Within DD-r²SCAN + one-dimensional multiphonon theory with HSE06 coupling, a pair made of an interstitial H atom and a N-on-O substitution in β-gallium oxide (C2/m, monoclinic) (on the O site with 3 Ga neighbours at a mean 1.87 Å, net spin 1 μB at charge +1 and 0 μB at charge 0, in a metastable form at charge +1) (remark: one charge is never the lowest (negative U); the host also self-traps holes; from an extrapolated curve; other routes probably dominate; such values missed their lab check badly, and real capture can be far faster) is found to have a direct NMP hole capture cross section, 300 K, charge state 0 of 6.3e-16 cm². Within r²SCAN + one-dimensional multiphonon theory with HSE06 coupling, Cl on C's site in C (Fd-3m) (net spin 2 μB at charge -1 and 1 μB at charge -2) (remark: the carrier changes its orbital on the way; one charge would lose its carrier to a band; such values missed their lab check badly, and real capture can be far faster) is found to have a σn (direct multiphonon, 300 K, q = -1) of 4e-24 cm². Within r²SCAN + one-dimensional multiphonon theory with HSE06 coupling, a Sn-on-Y substitution in cubic yttrium oxide (Ia-3, cubic) (on the Y site with 6 O neighbours at a mean 2.28 Å, net spin 0 μB at charge -1 and 1 μB at charge -2) (remark: one charge is never the lowest (negative U); such values missed their lab check badly, and real capture can be far faster) is found to have a σn (direct multiphonon, 300 K, q = -1) of 1.5e-22 cm². A pair made of an interstitial H atom and a C-on-N substitution in β-silicon nitride (on the N site with 3 Si neighbours at a mean 1.73 Å, net spin 0 μB at charge +2 and 1 μB at charge +1, in a metastable form at charge +1) was studied in DD-r²SCAN + one-dimensional multiphonon theory with HSE06 coupling (remark: a lower electronic state was found; one charge is never the lowest (negative U); the pair isn't bound at some charges; one vibration describes it poorly; such values missed their lab check badly, and real capture can be far faster), where its direct NMP hole capture cross section, 300 K, charge state +1 equals 1.4e-21 cm². A pair made of an interstitial H atom and a N-on-As substitution in zinc-blende gallium arsenide (net spin 0 μB at charge +1 and 1 μB at charge 0) was studied in DD-r²SCAN + one-dimensional multiphonon theory with HSE06 coupling (remark: from an extrapolated curve; such values missed their lab check badly, and real capture can be far faster), where its σn (direct multiphonon, 300 K, q = +1) equals 5.1e-13 cm² and its direct NMP hole capture cross section, 300 K, charge state 0 equals 1.5e-17 cm². A pair made of a native Si interstitial and a substitutional B dopant in c-silicon (net spin 0 μB at charge +1 and 1 μB at charge 0) was studied in DD-r²SCAN + one-dimensional multiphonon theory with HSE06 coupling (remark: one charge is never the lowest (negative U); the carrier changes its orbital on the way; such values missed their lab check badly, and real capture can be far faster), where its direct NMP hole capture cross section, 300 K, charge state 0 equals 2.8e-16 cm². Within HSE06 + one-dimensional multiphonon theory, a pair made of a Ga vacancy and a S-on-N substitution in alpha-gallium nitride (net spin 2 μB at charge 0 and 1 μB at charge -1) (remark: from an extrapolated curve; such values missed their lab check badly, and real capture can be far faster) is found to have a σn (direct multiphonon, 300 K, q = 0) of 1.8e-20 cm², a σn (direct multiphonon, 150 K, q = 0) of 5.4e-21 cm², a σn (direct multiphonon, 450 K, q = 0) of 7.6e-20 cm², an electron capture coefficient Cn at room temperature by direct multiphonon capture, initial charge state 0 of 4.8e-13 cm³/s and an apparent activation energy for thermally activated electron capture, from σn(T) near 300 K, capture at charge 0 of 0.08 eV. A pair made of a Sn-on-Ga substitution and a N-on-O substitution in IGZO (InGaZnO4) (P2/m, monoclinic) (with its cations ordered, on the O site with 2 Ga + 2 Zn neighbours at a mean 2.03 Å, net spin 1 μB at charge +3 and 0 μB at charge +2) was studied in HSE06 + one-dimensional multiphonon theory (remark: one charge is never the lowest (negative U); the pair isn't bound at some charges; other routes probably dominate; such values missed their lab check badly, and real capture can be far faster), where its σn (direct multiphonon, 300 K, q = +3) equals 3e-16 cm², its σn (direct multiphonon, 150 K, q = +3) equals 1e-16 cm², its σn (direct multiphonon, 450 K, q = +3) equals 6.8e-16 cm², its electron capture coefficient Cn at room temperature by direct multiphonon capture, initial charge state +3 equals 7e-09 cm³/s and its apparent activation energy for thermally activated electron capture, from σn(T) near 300 K, capture at charge +3 equals 0.05 eV.